Compound, System, Method, Remark, Binding energy (positive if bound) relative to interstitial F 5.9 Å into the amorphous In3GaZn2O8 (Fermi level at the VBM of amorphous In3GaZn2O8) [eV], Binding energy (positive if bound) relative to interstitial F 5.9 Å into the amorphous In3GaZn2O8 (Fermi level at mid-gap of amorphous In3GaZn2O8) [eV], Binding energy (positive if bound) relative to interstitial F 5.9 Å into the amorphous In3GaZn2O8 (Fermi level at the CBM of amorphous In3GaZn2O8) [eV]
V_O + F near the interface of a-Al₂O₃ on a-In₃GaZn₂O₈, at a depth of 6.7 Å in amorphous In₃GaZn₂O₈ from interface 2, DFT (r2SCAN), one site in one model; the defect moves or rebonds away from this site; a lower structure may be missing; not checked against measurements, -0.25, -0.25, -0.25